Simulation summary

cubic hafnium oxide (Fm3̄m) was studied in PBE+U, where its calculated electronic band gap equals 3.85 eV. As measured, HfO2 (phase not stated) has a band gap of 5.8 eV (approximate value). TiO₂ (titanium dioxide) (P6₂22) was studied in PBEsol, where its calculated electronic band gap equals 3.41 eV. Experiment gives TiO2 (phase not stated) a band gap of 3.0 eV (bulk). LaAs3O9 (C2221) was studied in PBE0@PBE, where its calculated electronic band gap equals 5.72 eV. Within vdW-DF, LaAgZn (P6̄m2) (in the LaAgCu lattice) is found to have a calculated electronic band gap of 0.00 eV. GaBS2 (P-6m2) (-2.4% biaxial strain in the (0001) plane) was studied in HSE06@PBE, where its calculated electronic band gap equals 1.93 eV. Within PBEsol, ZnNi₂O₄ (Fd3̄m) (spin-restricted) is found to have a calculated electronic band gap of 0.00 eV. Within HSE03, a 2D sheet of BiAsSe₂Te (+2% equibiaxial in-plane strain) is found to have a calculated electronic band gap of 1.06 eV. Within LDA (VWN), HgBr₂ (mercuric bromide) (P4₂/nmc) (-3% (001) biaxial strain, out-of-plane dimension fixed) is found to have a calculated electronic band gap of 1.03 eV. When unstrained HgBr2 (Cmc21) is measured, the band gap is 3.6 eV. InAlSb2 (P3m1) was studied in WC (remark: doubtful: the gap is so narrow that the bands may be crossed or inverted), where its calculated electronic band gap equals 0.10 eV. Within r2SCAN, Si₅C₃ (Pm) (+1% uniaxial deformation along [100]) is found to have a calculated electronic band gap of 0.00 eV. A 2D sheet of Sn₂S₃Se was studied in GLLB-SC, where its calculated electronic band gap equals 2.13 eV. Within PBE, a 2D sheet of SnGaSbTe₄ (remark: doubtful: so small a gap may close between the k-points) is found to have a calculated electronic band gap of 0.10 eV. PbTiO3 (Amm2) was studied in GW (G0W0 from PBE), where its calculated electronic band gap equals 3.94 eV. Ga₃Te₂S (P3m1) (P3m1 configuration, 33% heteroatomic pairs) was studied in r2SCAN, where its calculated electronic band gap equals 0.00 eV. Within LAK, Mg₁₀TlGa (C2) (-4.5% (001) biaxial strain, out-of-plane dimension fixed) is found to have a calculated electronic band gap of 0.00 eV. Li₄PCl (R3̄m) (+2% (0001) biaxial strain, out-of-plane dimension fixed) was studied in LDA, where its calculated electronic band gap equals 0.59 eV.